* MgIr3N (No. 221): DFT-PBE V/N 14 A^3/atom
* MgSiO3 (magnesium metasilicate) (No. 12): HSE06@PBE calculated direct band gap 6.611 eV; vs observed: MgSiO3 (enstatite, Pbca): band gap = 8.8 eV (300 K, normal-incidence specular reflectance)
* SbNbTe4 (P-6m2): DFT (LDA) N(E) within ~0.2 eV of EF 0.894 states/eV per atom
* Ti3SrPb2O9 (No. 38), lattice parameters set to Ba2SrTi3O9 values: DFT-PBEsol conduction-band effective mass 0.77 m_0